compound & symmetry & theory & remark & B$_0$ [GPa] \\
\hline
tetragonal K$_2$PbBr$_6$ & P4/mnc, No. 128 & PET-MAD-S 1.6 (machine-learned potential) & - & 14 \\
tetragonal ordered Ta$_{0.5}$Nb$_{0.5}$VO$_5$ & P4, No. 75 & DFT-PBEsol & - & 63 \\
γ′-TiCo$_3$ & - & DFT-PBEsol & - & 105 \\
trigonal GaPNSb & P3m1, No. 156 & SevenNet-0 (machine-learned potential) & doubtful: it relaxed to a cell whose proportions differ from the given one's by over 8% & 42 \\
In3NPAs & Imm2 & DFT-PBEsol & - & 77 \\
trigonal Co$_2$NCl & P3m1, No. 156 & MACE-MPA-0 (machine-learned potential) & doubtful: it relaxed to a cell whose proportions differ from the given one's by over 8% & 60 \\
trigonal arsenic triiodide (AsI$_3$) & P-31m, No. 162 & PET-OMAD-S+D3(BJ) (machine-learned potential) & - & 18 \\
tetragonal FeCo$_2$MnNi$_4$ & P-4m2, No. 115 & MACE-MPA-0 (machine-learned potential) & - & 185 \\
ZnCd3Se4 & P-43m & DFT-PBEsol & - & 55 \\
monoclinic Cu$_6$SnMoS$_8$ & Pm, No. 6 & PET-MAD-S 1.6 (machine-learned potential) & - & 77 \\
tetragonal C$_3$Si & P-4m2, No. 115 & DFT-PBEsol & - & 289 \\
Fe2Ag3Cu2Ga & Pmmm & PET-OMat-S (machine-learned potential) & - & 107 \\